Simulation summary

La4IrCu2Si3HI in P3m1 by r2SCAN → density ρ 6.75 g/cc, E_hull (compound itself excluded from the hull) 41 meV/atom, E_coh 4.90 eV atom⁻¹, density of states at the Fermi level 0.47 per eV per atom
cubic indium mononitride by r2SCAN → density ρ 6.85 g/cc, E_hull (compound itself excluded from the hull) 13 meV/atom, E_coh 3.68 eV atom⁻¹ [measured: density = 6.97 g/cm³ (cubic, X-ray); InN (P63mc): cohesive energy = 3.86 eV per atom (heats of formation)]